Calculated properties

With r2SCAN with spin–orbit coupling, we obtain for electrons in the conduction band of beta-zinc pyrovanadate (C2/m) a S at carrier concentration 1e+18 cm⁻³ and T = 600 K of -787 uV/K, a S at carrier concentration 1e+19 cm⁻³ and T = 600 K of -588 uV/K, a S at carrier concentration 1e+20 cm⁻³ and T = 600 K of -392 uV/K and a S at carrier concentration 1e+21 cm⁻³ and T = 600 K of -207 uV/K. Calculations on electrons in AgCNH2S2 (I-42d) with r2SCAN with spin–orbit coupling yield a S at carrier concentration 1e+18 cm⁻³ and T = 600 K of -606 uV/K, a S at carrier concentration 1e+19 cm⁻³ and T = 600 K of -409 uV/K, a S at carrier concentration 1e+20 cm⁻³ and T = 600 K of -218 uV/K and a S at carrier concentration 1e+21 cm⁻³ and T = 600 K of -60 uV/K. Calculations on holes in Ca3Al2Ge2 (Immm) with r2SCAN with spin–orbit coupling (remark: The undoped crystal's own electrons and holes change the coefficient by 10 μV/K or more up to 10²¹ per cm³ at 300 K, up to 10²¹ at 600 K and up to 10²¹ at 900 K, and the second set's often at heavier doping and lower temperature too. Those values, of which some even have their sign reversed, hang on the overlap, and on giving electrons and holes the same relaxation time. r2SCAN can close a real gap. HSE06 gives these bands no gap) yield a S at carrier concentration 1e+18 cm⁻³ and T = 600 K of -2 uV/K, a S at carrier concentration 1e+19 cm⁻³ and T = 600 K of -2 uV/K, a S at carrier concentration 1e+20 cm⁻³ and T = 600 K of -2 uV/K and a S at carrier concentration 1e+21 cm⁻³ and T = 600 K of -7 uV/K. With HSE06 with spin–orbit coupling, we obtain for electrons in the conduction band of germanium diarsenide (Pbam) a S at carrier concentration 1e+18 cm⁻³ and T = 600 K of -535 uV/K, a S at carrier concentration 1e+19 cm⁻³ and T = 600 K of -344 uV/K, a S at carrier concentration 1e+20 cm⁻³ and T = 600 K of -187 uV/K and a S at carrier concentration 1e+21 cm⁻³ and T = 600 K of -81 uV/K. With r2SCAN with spin–orbit coupling, we obtain for electrons in the conduction band of stannite CZGeS (I$\bar{4}$2m) (remark: The undoped crystal's own electrons and holes change the coefficient by 10 μV/K or more up to 10¹⁸ per cm³ at 900 K, and the second set's often at heavier doping and lower temperature too. Those values hang on the gap, and on giving electrons and holes the same relaxation time. r2SCAN usually makes a gap too narrow. HSE06 gives these bands a gap of 1.64 eV) a S at carrier concentration 1e+18 cm⁻³ and T = 600 K of -418 uV/K, a S at carrier concentration 1e+19 cm⁻³ and T = 600 K of -242 uV/K, a S at carrier concentration 1e+20 cm⁻³ and T = 600 K of -137 uV/K and a S at carrier concentration 1e+21 cm⁻³ and T = 600 K of -57 uV/K. Calculations on holes in Ba5SrS6 (C2/m) with HSE06 with spin–orbit coupling yield a S at carrier concentration 1e+18 cm⁻³ and T = 600 K of 722 uV/K, a S at carrier concentration 1e+19 cm⁻³ and T = 600 K of 524 uV/K, a S at carrier concentration 1e+20 cm⁻³ and T = 600 K of 331 uV/K and a S at carrier concentration 1e+21 cm⁻³ and T = 600 K of 161 uV/K. Calculations on electrons in BaSnGeO5 (C2/c) with HSE06 with spin–orbit coupling yield a S at carrier concentration 1e+18 cm⁻³ and T = 600 K of -447 uV/K, a S at carrier concentration 1e+19 cm⁻³ and T = 600 K of -254 uV/K and a S at carrier concentration 1e+20 cm⁻³ and T = 600 K of -93 uV/K. With HSE06 with spin–orbit coupling, we obtain for free holes in SrMgCr$_{2}$O$_{8}$ (P$\bar{3}$m1) a S at carrier concentration 1e+18 cm⁻³ and T = 600 K of 704 uV/K, a S at carrier concentration 1e+19 cm⁻³ and T = 600 K of 506 uV/K, a S at carrier concentration 1e+20 cm⁻³ and T = 600 K of 308 uV/K and a S at carrier concentration 1e+21 cm⁻³ and T = 600 K of 127 uV/K. Calculations on free holes in Ba$_{2}$Cu$_{2}$O$_{3}$ (C2/m) with r2SCAN with spin–orbit coupling (remark: The holes are so heavy that they may hop rather than move in bands, which the calculation assumes) yield a S at carrier concentration 1e+18 cm⁻³ and T = 600 K of 863 uV/K, a S at carrier concentration 1e+19 cm⁻³ and T = 600 K of 665 uV/K, a S at carrier concentration 1e+20 cm⁻³ and T = 600 K of 466 uV/K and a S at carrier concentration 1e+21 cm⁻³ and T = 600 K of 268 uV/K. Calculations on free holes in Sr$_{7}$Hf(BO$_{3}$)$_{6}$ (R$\bar{3}$) with r2SCAN with spin–orbit coupling (remark: The holes are so heavy that they may hop rather than move in bands, which the calculation assumes) yield a S at carrier concentration 1e+18 cm⁻³ and T = 600 K of 812 uV/K, a S at carrier concentration 1e+19 cm⁻³ and T = 600 K of 613 uV/K, a S at carrier concentration 1e+20 cm⁻³ and T = 600 K of 415 uV/K and a S at carrier concentration 1e+21 cm⁻³ and T = 600 K of 216 uV/K. Calculations on free holes in BaCa$_{2}$MgSi$_{2}$O$_{8}$ (P$\bar{3}$m1) with HSE06 with spin–orbit coupling yield a S at carrier concentration 1e+18 cm⁻³ and T = 600 K of 771 uV/K, a S at carrier concentration 1e+19 cm⁻³ and T = 600 K of 573 uV/K, a S at carrier concentration 1e+20 cm⁻³ and T = 600 K of 377 uV/K and a S at carrier concentration 1e+21 cm⁻³ and T = 600 K of 197 uV/K. With HSE06 with spin–orbit coupling, we obtain for electrons in ZnHfN2 (P3m1) a S at carrier concentration 1e+18 cm⁻³ and T = 600 K of -780 uV/K, a S at carrier concentration 1e+19 cm⁻³ and T = 600 K of -582 uV/K, a S at carrier concentration 1e+20 cm⁻³ and T = 600 K of -384 uV/K and a S at carrier concentration 1e+21 cm⁻³ and T = 600 K of -190 uV/K. Calculations on electrons in the conduction band of CaAgAsO$_{4}$ (Cmcm) with r2SCAN with spin–orbit coupling yield a S at carrier concentration 1e+18 cm⁻³ and T = 600 K of -463 uV/K, a S at carrier concentration 1e+19 cm⁻³ and T = 600 K of -268 uV/K and a S at carrier concentration 1e+20 cm⁻³ and T = 600 K of -103 uV/K. Calculations on holes in Pd5GaAs (P4/mmm) with r2SCAN with spin–orbit coupling (remark: The undoped crystal's own electrons and holes change the coefficient by 10 μV/K or more up to 10²⁰ per cm³ at 300 K, up to 10²¹ at 600 K and up to 10²¹ at 900 K, and the second set's often at heavier doping and lower temperature too. Those values hang on the overlap, and on giving electrons and holes the same relaxation time. r2SCAN can close a real gap) yield a S at carrier concentration 1e+18 cm⁻³ and T = 600 K of 6 uV/K, a S at carrier concentration 1e+19 cm⁻³ and T = 600 K of 6 uV/K, a S at carrier concentration 1e+20 cm⁻³ and T = 600 K of 7 uV/K and a S at carrier concentration 1e+21 cm⁻³ and T = 600 K of 15 uV/K. With r2SCAN with spin–orbit coupling, we obtain for electrons in Ba2ZnSc(BO3)3 (P-1) a S at carrier concentration 1e+18 cm⁻³ and T = 600 K of -540 uV/K, a S at carrier concentration 1e+19 cm⁻³ and T = 600 K of -344 uV/K, a S at carrier concentration 1e+20 cm⁻³ and T = 600 K of -161 uV/K and a S at carrier concentration 1e+21 cm⁻³ and T = 600 K of -34 uV/K. Calculations on electrons in the conduction band of chalcopyrite MgGeSb$_{2}$ with r2SCAN with spin–orbit coupling (remark: The undoped crystal's own electrons and holes change the coefficient by 10 μV/K or more up to 10¹⁸ per cm³ at 600 K and up to 10¹⁹ at 900 K, and the second set's often at heavier doping and lower temperature too. Those values hang on the gap, and on giving electrons and holes the same relaxation time. r2SCAN usually makes a gap too narrow. HSE06 gives these bands a gap of 0.87 eV) yield a S at carrier concentration 1e+18 cm⁻³ and T = 600 K of -603 uV/K, a S at carrier concentration 1e+19 cm⁻³ and T = 600 K of -418 uV/K, a S at carrier concentration 1e+20 cm⁻³ and T = 600 K of -238 uV/K and a S at carrier concentration 1e+21 cm⁻³ and T = 600 K of -92 uV/K. Calculations on electrons in the conduction band of disilver sulfate (I$\bar{4}$2m) with r2SCAN with spin–orbit coupling yield a S at carrier concentration 1e+18 cm⁻³ and T = 600 K of -495 uV/K, a S at carrier concentration 1e+19 cm⁻³ and T = 600 K of -299 uV/K and a S at carrier concentration 1e+20 cm⁻³ and T = 600 K of -125 uV/K. With HSE06 with spin–orbit coupling, we obtain for holes in Au3SnP7 (P21/m) a S at carrier concentration 1e+18 cm⁻³ and T = 600 K of 313 uV/K, a S at carrier concentration 1e+19 cm⁻³ and T = 600 K of 368 uV/K, a S at carrier concentration 1e+20 cm⁻³ and T = 600 K of 187 uV/K and a S at carrier concentration 1e+21 cm⁻³ and T = 600 K of 46 uV/K. Calculations on free holes in Cu$_{2}$ZnIn$_{2}$S$_{5}$ (Cm) with HSE06 with spin–orbit coupling yield a S at carrier concentration 1e+18 cm⁻³ and T = 600 K of 589 uV/K, a S at carrier concentration 1e+19 cm⁻³ and T = 600 K of 391 uV/K, a S at carrier concentration 1e+20 cm⁻³ and T = 600 K of 196 uV/K and a S at carrier concentration 1e+21 cm⁻³ and T = 600 K of 71 uV/K. With HSE06 with spin–orbit coupling, we obtain for hole carriers in monoclinic Ag2HgSnSeS3 (Cm) a S at carrier concentration 1e+18 cm⁻³ and T = 600 K of 634 uV/K, a S at carrier concentration 1e+19 cm⁻³ and T = 600 K of 438 uV/K, a S at carrier concentration 1e+20 cm⁻³ and T = 600 K of 257 uV/K and a S at carrier concentration 1e+21 cm⁻³ and T = 600 K of 128 uV/K. With r2SCAN with spin–orbit coupling, we obtain for free holes in SrAg$_{2}$S$_{2}$ (P$\bar{3}$m1) a S at carrier concentration 1e+18 cm⁻³ and T = 600 K of 722 uV/K, a S at carrier concentration 1e+19 cm⁻³ and T = 600 K of 524 uV/K, a S at carrier concentration 1e+20 cm⁻³ and T = 600 K of 330 uV/K and a S at carrier concentration 1e+21 cm⁻³ and T = 600 K of 154 uV/K. With HSE06 with spin–orbit coupling, we obtain for free holes in Ba$_{3}$Al$_{2}$P$_{4}$ (Pnma) a S at carrier concentration 1e+18 cm⁻³ and T = 600 K of 674 uV/K, a S at carrier concentration 1e+19 cm⁻³ and T = 600 K of 476 uV/K, a S at carrier concentration 1e+20 cm⁻³ and T = 600 K of 280 uV/K and a S at carrier concentration 1e+21 cm⁻³ and T = 600 K of 98 uV/K. With r2SCAN with spin–orbit coupling, we obtain for electrons in the conduction band of SrYAgSe$_{3}$ (Cmcm) a S at carrier concentration 1e+18 cm⁻³ and T = 600 K of -568 uV/K, a S at carrier concentration 1e+19 cm⁻³ and T = 600 K of -371 uV/K, a S at carrier concentration 1e+20 cm⁻³ and T = 600 K of -187 uV/K and a S at carrier concentration 1e+21 cm⁻³ and T = 600 K of -62 uV/K. Calculations on free holes in BaCaAs$_{2}$O$_{7}$ (P$\bar{1}$) with HSE06 with spin–orbit coupling (remark: The holes are so heavy that they may hop rather than move in bands, which the calculation assumes) yield a S at carrier concentration 1e+18 cm⁻³ and T = 600 K of 801 uV/K, a S at carrier concentration 1e+19 cm⁻³ and T = 600 K of 602 uV/K, a S at carrier concentration 1e+20 cm⁻³ and T = 600 K of 404 uV/K and a S at carrier concentration 1e+21 cm⁻³ and T = 600 K of 205 uV/K.